{"compound": "monoclinic Li3 Ni4 O8 Sb1", "space_group": "C2/m", "system": "(10-1) surface plane", "method": "HSE06, as a correction to r2SCAN+rVV10", "remark": "a learned potential puts a cut that couldn't be used 0.60 J/m² lower", "ionisation potential at the HSE06 level [eV]": 5.82, "EA (HSE06) [eV]": 2.54}